When the point defect $\mathrm{Pd_{Ge}}$ (q = 0) (next to 6 Pd and 3 Ti) in TiPdGe (space group P31m) (27-atom cell) is calculated with PBE, the density of states within about 0.4 eV of the Fermi level is 0.689 states/eV per atom.
When the (0001) surface of C40 CrSi2 (space group P6222) (10.5 Å film) is calculated with PBE (remark: doubtful: it includes the strain energy of another functional's geometry), the surface energy is 1.87 J/m2.
We ran PBE on the (110) surface of rock-salt TiN (space group Fm-3m) (10.5 Å film) and found that its mean distance to the nearest neighbour is 2.059 Å, its distance between the film's outermost nuclei is 8.938 Å and its shortest distance between two atoms is 1.990 Å.
When Al$_2$AsSb (space group P3m1) is calculated with rev-vdW-DF2, the hole mass (harmonic mean over directions) is 0.232 m_e.
We ran PBEsol on a (10-10) film of NbN (about 10 Å thick, with Mo for the outermost Nb) and found that its density of states within about 0.2 eV of the Fermi level is 0.428 states/eV per atom and its spin polarisation near the Fermi level is 31.04 %.
When MgSn$_4$GeO$_6$ (space group Pmm2) is calculated with optB88-vdW, the calculated widest gap near the Fermi level is 0.285 eV and the calculated gap between filled and empty levels is 0.285 eV.
When monoclinic NaOH (space group P2$_1$/m) is calculated with HSE06, the calculated band gap is 4.84 eV.
When the point defect $\mathrm{Se_{Te}}$ (3-fold site) in sylvanite AuAgTe$_4$ (1 in 16) is calculated with LDA, the calculated gap between filled and empty levels is 0.000 eV.
We ran PBEsol on the (0001) surface of ilmenite CdSnO3 (space group R-3) (20.0 Å film) and found that its mean distance to the nearest neighbour is 2.088 Å, its distance between the film's outermost nuclei is 17.96 Å and its shortest distance between two atoms is 2.041 Å.
We ran PBEsol on a (110)-oriented surface of BeOs$_2$Si (space group Fm-3m) (4.1 Å film) and found that its mean distance to the nearest neighbour is 2.443 Å, its distance between the film's outermost nuclei is 2.245 Å and its shortest distance between two atoms is 2.436 Å.
When a sheet of InGa5Se6 (space group Cm) (2 layers) is calculated with HSE06@PBE (remark: doubtful), the ionization potential is 5.85 eV.
We ran SevenNet-0 (machine-learned potential) on the point defect $\mathrm{Sn_{Al}}$ in Ni$_4$AlAs$_3$ (space group P-6m2) (1 in 4) and found that its substitution energy is 0.49 eV.
When a two-dimensional (2D) nanosheet of GeBiSbTe4 (space group No. 160) (2 ML) is calculated with r2SCAN+rVV10, the mean distance to the nearest neighbour is 3.005 Å, the height between the outermost atoms is 24.85 Å and the mean spacing of the layers is 13.95 Å.
We ran PBEsol on the point defect $\mathrm{H_{i}}$ (q = 0) in Na$_2$MgZnAs$_2$ (space group P-4m2) (under -2% of biaxial strain in the (001) plane, 24-atom cell) and found that its largest shift of a host atom is 0.148 Å.
We ran PBE on HfZr$_2$N$_3$ (space group P-3m1) and found that its density of states within about 0.4 eV of the Fermi level is 0.317 states/eV per atom.
When a (010)-oriented surface of Mg$_3$ZnIn$_2$ (space group P-62m) (19.9 Å film) is calculated with r²SCAN, the surface energy is 0.61 J/m2.